formula; case; theory; remark; result
Ga(NMe2)3 adsorbed on bare bixbyite In2O3(111); coverage 0.56 per nm², intact; r²SCAN+rVV10; the gap nearly closes, so it's sensitive to the cell and method; "shortest interfacial N-In bond, adsorbate N to substrate In 2.29 Å; shortest interfacial Ga-O bond, adsorbate Ga to substrate O 1.89 Å; largest change in Ga-N bond length on adsorption 0.164 Å; largest change in C-N bond length on adsorption 0.033 Å"
NH3 on clean InAs(110); associative (non-dissociative) adsorption at 0.64 nm⁻²; r²SCAN+rVV10; -; "shortest interfacial N-In bond, adsorbate N to substrate In 2.34 Å; largest change in N-H bond length on adsorption 0.008 Å"